{"formula": "AgZnGa₆", "sg": "P4/mmm", "case": "keeping the MgZnGa₆ lattice", "xc": "DFT (r2SCAN)", "⟨d_NN⟩ [Å]": 2.850, "⟨d_NN⟩ (Ag site, 12-fold coordination) [Å]": 2.919}
{"formula": "PdIn₂", "sg": "R3̄m", "xc": "DFT (r2SCAN)", "remark": "doubtful: the cell is unstable against strain in DFT", "second-order elastic constant C11 [GPa]": 66.56, "second-order elastic constant C12 [GPa]": 60.24, "second-order elastic constant C13 [GPa]": 62.94, "second-order elastic constant C33 [GPa]": 129.9, "second-order elastic constant C44 [GPa]": -20.23}
{"formula": "In₂Al₅As₄P₃", "sg": "R3m", "case": "+1% (0001) biaxial strain", "xc": "DFT (r2SCAN)", "a-axis length [Å]": 4.076, "cell length c [Å]": 69.06, "ρ_calc [g/cm³]": 3.796, "⟨d_NN⟩ [Å]": 2.453, "shortest In–neighbor distance in the first coordination shell [Å]": 2.525, "distance from indium to the furthest atom in its first coordination sphere [Å]": 2.570}
{"formula": "Ru₂NiAl₃", "sg": "P4/mmm", "xc": "SevenNet-0 (machine-learned potential)", "volume [Å^3/atom]": 13.0}